DFT results

compound, symmetry, method, result
Fr2(NH3)H2, "Cm, No. 8", r²SCAN shifted to the HSE06 gap, static index of refraction (electronic only) 1.69; high-frequency relative permittivity 2.85; real refractive index (589 nm) 1.74; optical anisotropy Δn in the long-wavelength limit 0.024; Δn(589 nm) 0.031; Abbe number (ν_d) 16
BaPrSn2S6, "Pmc21, No. 26", r²SCAN shifted to the HSE06 gap, static index of refraction (electronic only) 2.69; high-frequency relative permittivity 7.25; real refractive index (589 nm) 2.96; optical anisotropy Δn in the long-wavelength limit 0.042; Δn(589 nm) 0.021; lowest photon energy with direct absorption coefficient α_dir ≥ 1 μm⁻¹ 1.70 eV